DFT results

Crystal & Space group & Functional & Modulus of rigidity (Hill average) [GPa] & Hill-averaged Young's modulus [GPa] & ν (Hill average) & Speed of sound (longitudinal, polycrystalline) [km/s] & Polycrystalline transverse sound velocity [km/s] & Elastic Debye temperature θ$_{D}$ [K] \\
\hline
orthorhombic PtTa$_{5}$ & Cmmm & EAM (force field) & 61.50 & 166.5 & 0.354 & 3.990 & 1.899 & 243.3 \\